First-principles data

With ωB97X-D3(BJ), we obtain for the oxidative addition reaction Ru(CH2CHCHCH2)(CO)2 + HI → RuH(CH2CHCHCH2)I(CO)2 in the gas phase (remark: a species has a lower, rearranged form; the path may end in a higher isomer of the product) an iodine–hydrogen distance across the broken bond in the product of 4.25 angstrom, a Mayer bond order between the formerly bonded I and H atoms in the product of 0.03, a new Ru–I bond length in the product of 2.73 angstrom, a MBO of the newly formed Ru–I bond in the product of 0.84, a new Ru–H bond length in the product of 1.59 angstrom and a MBO of the newly formed Ru–H bond in the product of 0.78.
With rev-vdW-DF2//r²SCAN+rVV10, we obtain for the etch step *HfF + HF(g) → *HfF-F + H (on 1 O) (HF splitting its H-F bond; once the site has reacted with 1 HF) on clean amorphous HfO2 surface (A = 1.19 nm² per surface cell) (remark: not checked against measurements; one patch of a glass that a learned potential made) a binding energy of the reactant on the surface before reaction (negative if bound) of -0.49 eV and a reaction energy ΔEr from the isolated reactants to the product of -0.30 eV.
With r²SCAN + one-dimensional multiphonon theory with HSE06 coupling, we obtain for Ir_i in β-Si3N4 (total spin moment of 2 μB in the +1 charge state and 1 μB in the 0 charge state) (remark: from an extrapolated curve; depends on where the coupling is taken; such values missed their lab check badly, and real capture can be far faster) a direct MPE hole capture cross section at 300 K (initial charge 0) of 2.4e-16 cm².
With HISS, we obtain for F on O's site in amorphous InGaZnO4 of low density (4.75 g/cm³) (at an O site originally bonded to Ga at 1.80 Å, Zn at 1.91 Å, Zn at 2.10 Å) (remark: a learned potential made the glass; not checked against measurements; one site in one model) an energy change on filling the oxygen vacancy from ½F2 (charge 0 before and +1 after, Fermi level at the conduction band edge, negative if favourable) of -3.86 eV and an energy change on filling the oxygen vacancy from ½F2 (charge +2 before and +1 after, Fermi level at the conduction band edge, negative if favourable) of -6.59 eV.
Calculations on one CH4 molecule in amorphous SiCN:H dielectric whose H atomic fraction is 21% (represented by Si46N32C26H28) (transition state at the bottleneck of one cell, ring of 7 Si, 5 C and 2 N atoms, centered 1.33 Å from the nearest atom of the unperturbed glass, shortest contact H–H 1.50 Å) with r²SCAN+rVV10 (remark: the glass is a bond-switching model; bonds of the glass change; for the intact gas, which may also react with the glass) yield a maximum guest harmonic frequency in the frozen-host approximation of 3300 cm-1, a 2nd largest harmonic wavenumber of the guest species with the host immobilized of 3260 cm-1, a 3rd highest harmonic frequency of the guest (host atoms fixed) of 3190 cm-1, a 4th highest harmonic frequency of the guest (host atoms fixed) of 3060 cm-1, a 5th highest harmonic frequency of the guest (host atoms fixed) of 1610 cm-1 and a 6th highest harmonic frequency of the guest (host atoms fixed) of 1580 cm-1.
Calculations on La_Si in 3C-SiC (F-43m) (N_defect = 1e20 cm^-3, charge state -1, free-carrier scattering omitted) with HSE06 (partly with r²SCAN force constants) + T-matrix and Boltzmann transport (remark: the same calculation in r2SCAN missed its lab check on dopants that give free carriers; the defect's scattering is probably a little low; may not be converged in the phonon mesh; from a small supercell, whose images affect the defect strongly) yield a kL (T = 200 K) of 204 W/(m K), a kL (T = 400 K) of 147 W/(m K) and a kL (T = 600 K) of 113 W/(m K).
Calculations on the splitting of SiH3SiH2SiH2* into SiH3SiH2* and SiH2* on the NbSi2(10-12) surface with silicon as the outermost layer with harmonic transition-state theory on rev-vdW-DF2 (remark: this method missed its lab check on barriers) yield a decadic logarithm of the forward rate coefficient in s⁻¹ at 200 °C of 9.9, a decadic logarithm of the forward rate coefficient in s⁻¹ at 300 °C of 10.6, a decadic logarithm of the forward rate coefficient in s⁻¹ at 400 °C of 11.1 and a log10 of the reverse reaction rate per site in s⁻¹ at unit coverages and 300 °C of 5.3.
Calculations on the (Cl_O + V_Al) complex in α-Al2O3 (charge -1, spin 1/2, about C1 symmetry, nucleus: Al with 6 O at 1.85 to 1.97 Å, 4.0 Å from the atom with the most spin) with PBEsol on HSE06 geometries (remark: the isotropic part lacks core polarization) yield a ²⁷Al isotropic hyperfine coupling constant of 4.61 MHz and a b(²⁷Al) = (A∥ − A_iso)/2 of 1.63 MHz.
Calculations on an O atom (bonded to 1 In and 3 Ga; 2.77 Å from the defect) at an O vacancy holding one H (charge +1; as H on metal; the missing O was bonded to 2 Ga and 1 Zn; nearest metals Ga at 1.9 Å, Zn at 1.9 Å, Ga at 2.4 Å, Ga at 2.4 Å and Ga at 3.4 Å) in amorphous indium gallium zinc oxide with an atomic ratio of In:Ga:Zn = 2:1:1 with DFT-r2SCAN (remark: such values missed their lab check; a learned potential made the glass) yield a ¹⁷O NMR quadrupolar coupling parameter C_Q of 2.08 MHz and an electric field gradient asymmetry parameter of 0.66.
With r²SCAN ΔSCF on r²SCAN+rVV10 geometries, we obtain for a Hf atom (in Cl3Hf; bonded to 3 Cl, and to 2 O of the surface) of the adsorbed product of the step O-H* + HfCl4 → O-HfCl3* + HCl on surface-hydroxylated bixbyite-structured In2O3(111) bearing 3.4 bridge-bonded OH per nm² (surface coverage 0.56 nm⁻²) (remark: not checked against measurements; the product may have lower forms; less sure for a transition metal in a compound) a hafnium 4f7/2 core-electron binding energy shift (ΔCEBE) from Hf bonded to 4 Cl in gaseous HfCl4 of -3.04 eV, a Hf 4f7/2 XPS shift due to initial-state effects, relative to Hf with 4 bonded Cl neighbors in HfCl4 vapor of -2.01 eV and a final-state effect on the Hf 4f7/2 core-electron binding energy shift from Hf bonded to 4 Cl in gaseous HfCl4 of -1.03 eV.
With HSE06 ΔSCF on r²SCAN geometries, we obtain for zinc replacing boron in zincblende BN (charge -1, atom: N with 3 B at 1.50 Å and 1 Zn at 1.82 Å, 1.8 Å from the defect) (remark: such values missed their lab check) a ΔBE(N 1s) vs. defect-free bulk of -1.79 eV.
With DFT-r2SCAN, we obtain for Ga interstitial in a-Al2O3 (total charge +2, EF halfway between the band edges, sample mean over cells with the metal at each cell's lowest-energy site) (remark: not checked against measurements; a learned potential made the glass) a solution energy referenced to bulk Ga of 1.67 eV and an E_sol (ref. free Ga atom) of -1.17 eV.